Calculated properties

β-Si3N4(0001) with 6.0 OH and 6.0 NH per nm², reaction Mo(CO)6 → Mo(CO)5* + CO, 1.50 nm² cell by ωB97M-V//r2SCAN+rVV10 (remark: r2SCAN+rVV10 missed its lab check on barriers; the slab has a lower form) -> activation energy from the adsorbed state 1.49 eV, energy of the transition state with respect to the separated reactants 0.80 eV
H-covered Si(001)-2×1, with its top layer of Ge, reaction H* + H* → H2(g) (recombinative desorption; both atoms leave one Ge atom) with both atoms from the first of two neighbouring top atoms that aren't dimerised (GeH-H and GeH-H), 2.36 nm² supercell by HSE06-D3(BJ)//r2SCAN+rVV10 (remark: r2SCAN+rVV10 missed its lab check on barriers) -> ΔE‡ 1.73 eV, reverse reaction barrier relative to the adsorbed product state 0.62 eV
clean Si(111)-(2×2) with adatoms, reaction GeH4(g) → GeH3* + H* (dissociative adsorption; GeH3 goes to the Si adatom and H to the Si rest atom) at an adatom and the nearest rest atom (bare Si and bare Si), 1.54 nm² supercell by RPBE//r2SCAN+rVV10 (remark: r2SCAN+rVV10 missed its lab check on barriers) -> activation barrier relative to the adsorbed state 0.71 eV, E_TS − E(separated reactants) 0.85 eV, activation energy of the reverse reaction 2.38 eV, energetic span of the reaction path (largest rise from any state to a later one) 0.85 eV
low-cristobalite SiO₂(101) with 4.9 single silanol groups per square nanometre, reaction O-HfBr3* + H2O + H2O → O-HfBr2(OH)* + HBr + H2O (co-reactant's ligand exchange; following O-H* + HfBr4 → O-HfBr3* + HBr; the grafted Hf is bonded to one O and one OH of the surface), 1.63 nm² supercell by rev-vdW-DF2//r2SCAN+rVV10 (remark: r2SCAN+rVV10 missed its lab check on barriers; a lower path may exist; the products lie above the transition state; the saddle covers only part of the step) -> activation barrier relative to the adsorbed state 1.13 eV, E_TS − E(separated reactants) -0.55 eV, overall energy barrier including desorption (largest rise from any state to a later one) 1.86 eV
Cl-covered Ge(110), reaction P(SiH3)3(g) + Cl* → P(SiH3)2* + SiH3Cl(g) (exchange with a surface group; the two bonds swap partners) at a surface Ge atom, 1.36 nm² cell by RPBE//r2SCAN+rVV10 (remark: not checked against measurements; includes the strain of a crowded layer) -> activation barrier relative to the adsorbed state 3.47 eV, E_TS − E(separated reactants) 3.65 eV, reverse reaction barrier relative to the adsorbed product state 0.07 eV